Task: estimate the HSE06 result for a (11-20)-oriented surface of InSbSnS (R3m) (7.1 Å thick layer).
Answer: theoretical band gap 1.04 eV

Q: What does HSEsol give for the (10-10) surface of MgSc2SnO6 (P-3m1) (8.7 Å film)?
A: The theoretical band gap is 2.81 eV.

Q: What does HSE06 give for a (100)-oriented surface of LaAgO (P4/nmm) (10.0 Å thick layer) (remark: doubtful: the gap is so narrow that the bands may be crossed or inverted)?
A: The theoretical band gap is 0.14 eV.

Task: estimate the HSE06 result for a (11-20)-oriented surface of MgAg$_3$Ga$_3$ (R-3m) (8.3 Å thick layer).
Answer: theoretical band gap 0.00 eV